First-principles data

Task: estimate the r2SCAN ΔSCF on HSE06 geometries result for a Si atom (bonded to 3 O at 1.62 to 1.65 Å and 1 Si at 2.56 Å; 1.3 Å from the defect's centre; 1.7 Å into the amorphous SiO2 from the interface) at an O vacancy (charge 0; 2.2 Å into the amorphous SiO2 from the interface) in a stack of SiO2/Si0.75Ge0.25(001) strained to Si (remark: atoms' shifts narrowly missed their lab check; one small model of the interface; the alloy is an ordered stand-in; the frozen core made Si's shifts 12% too large in test molecules).
Answer: Si 2p core-level shift (CLS) referenced to the same atom in the defect-free cell -0.59 eV

Q: What does r2SCAN ΔSCF on HSE06 geometries give for a Si atom (bonded to 3 O at 1.69 to 1.75 Å and 1 Hf at 2.69 Å; 1.4 Å from the defect's centre; 0.6 Å into the amorphous SiO2 from the interface) at an O vacancy (charge -1; spin moment 1 μB; 0.6 Å into the amorphous SiO2 from the interface) in a stack of layer of (001)-oriented m-HfO2 with an amorphous SiO2 underlayer (remark: atoms' shifts narrowly missed their lab check; one small model of the interface; the mean of any spin-split line; the frozen core made Si's shifts 12% too large in test molecules)?
A: The core-level shift (CLS) of Si 2p from its mean binding energy inside the pristine (defect-free) amorphous SiO2 is -2.85 eV.

Task: estimate the r2SCAN ΔSCF on HSE06 geometries result for a Si atom (bonded to 2 Si at 2.33 to 2.34 Å and 1 Ge at 2.38 Å; 0.0 Å from the defect's centre; 0.7 Å into the Si0.5Ge0.5 from the interface) at a Si dangling bond (backed by two Si and one Ge, a model of the Pb1 centre) (charge -1; 0.7 Å into the Si0.5Ge0.5 from the interface) in a stack of SiO2/Si0.5Ge0.5(001) strained to Si (remark: atoms' shifts narrowly missed their lab check; one small model of the interface; the alloy is an ordered stand-in; the frozen core made Si's shifts 12% too large in test molecules).
Answer: ΔEB(Si 2p) with respect to the mean EB inside the Si0.5Ge0.5 without the defect -1.60 eV

Task: estimate the r2SCAN ΔSCF on HSE06 geometries result for a Si atom (bonded to 2 O at 1.62 to 1.63 Å and 2 N at 1.67 to 1.92 Å; 2.5 Å from the defect's centre; 1.7 Å into the amorphous SiO2 from the interface at the Si face (0001) of 4H-SiC) at an O vacancy (charge +2; 3.9 Å into the amorphous SiO2 from the interface at the Si face (0001) of 4H-SiC) in a stack of nitrided SiO2/4H-SiC (polar faces) (remark: atoms' shifts narrowly missed their lab check; one small model of the interface; the frozen core made Si's shifts 12% too large in test molecules; includes this model's interface dipole; not converged with the cell's size).
Answer: Si 2p core-level shift relative to the mean binding energy inside defect-free 4H-SiC 3.50 eV